DFT results

| Formula | Space group | System | Method | Remark | Result |
|---|---|---|---|---|---|
| YGe2Si(131) | Cmcm, no. 63 | - | r2SCAN+rVV10 | - | E_vac − E_F 4.04 eV |
| BeAl2Se4(100) | I-4, no. 82 | - | r2SCAN+rVV10 | - | surface energy σ 0.71 J/m2 |
| MgTa3B8 | P6/mmm, no. 191 | spin-orbit: if heavy | the bands' velocities (r2SCAN, with PBEsol's spin-orbit correction) | - | r²SCAN intraband plasma frequency with spin-orbit coupling correction, if any 4.88 eV |
| HfVO3 | R3c | - | r2SCAN+U | - | magnetic moment per atom 0.00 Bohr magnetons per atom |
| KAgMo6S6 | P-6, no. 174 | - | r2SCAN | - | magnetic moment per atom 0.00 Bohr magnetons per atom |
| Cu3ZnGa3 | R3m, no. 160 | - | r2SCAN | - | formation energy from the elements -0.06 eV per atom |
| Li2MgNb4O8 | P2/m | - | r2SCAN | - | magnetic moment per atom 0.00 Bohr magnetons per atom |
| Zn2SiAs3 | Imm2 | - | r2SCAN | - | bulk modulus K 71 GPa |
| pyrochlore bismuth stannate | Fd-3m, no. 227 | - | Meep, on r2SCAN with the gap of HSE06 | - | zone efficiency of a planar lens at 633 nm 45 % |
| NdYbHf2Si8C3N11 | P1, no. 1 | temperature: 300 | r2SCAN | - | c-axis lattice thermal conductivity at 300 K from the Boltzmann transport equation with r2SCAN 1.94 W/(m·K) |
| Ag6GeSi2O9 | P212121, no. 19 | - | r2SCAN | - | magnetic moment per atom 0.00 Bohr magnetons per atom |
| CdIn2GeN4 | Pnma, no. 62 | - | DD-r2SCANH with spin-orbit coupling | - | theoretical E_g 1.51 eV |
| FeTi6SbO16 | Pmmm, no. 47 | - | r2SCAN+U, with PBEsol+U's ε∞ | - | static k value 201.2 |
| CaGdTiTaO7 | Imma, no. 74 | - | r2SCAN | - | formation energy from the elements -3.48 eV per atom |
| Hg2ZnTe3 | I-4m2 | - | r2SCAN | - | density 7.13 g/cm³; E_hull (compound itself excluded from the hull) 12 meV atom⁻¹; cohesive energy 1.84 eV per atom |
| Sc2TiB5(151) | Cmcm, no. 63 | - | r2SCAN | - | E_vac − E_F 3.91 eV |
| LuScAl2O6 | Ibca | - | r2SCAN | - | formation energy from the elements -3.58 eV per atom |
| GaAl2BO6 | Pnma | - | r2SCAN with the gap of HSE06, with independent particles | - | highest principal refractive index n_max (λ → ∞) 1.75; E_0 (Wemple-DiDomenico model) 14.0 eV |
| MgRu2Ir3 | P-6m2, no. 187 | - | r2SCAN | - | formation energy from the elements -0.09 eV per atom |
| Bi2HfO4S | Pc, no. 7 | - | r2SCAN+rVV10 | - | magnetic moment per atom 0.00 Bohr magnetons per atom |
| CsTiWO4(AsO4) | P3, no. 143 | - | an optimally tuned hybrid (PBE-based, with a spin-orbit correction) | - | theoretical band gap indirectness (E_dir − E_g) from the optimally tuned hybrid 0.01 eV |
| alpha-AlF3 | R-3c | - | r2SCAN | - | largest principal value of the r2SCAN BTE lattice thermal conductivity tensor at 300 K 25.34 W/(m·K) |
| Ba12CoHf10TaO36 | R3m | (0001) surface, no spin | r2SCAN+rVV10 | may be polar | surface energy σ 1.95 J/m2 |
| Mg5Hf7Zr2N14 | C2/m | - | r2SCAN | - | elastic shear modulus 164 GPa; modulus of elasticity in tension 395 GPa |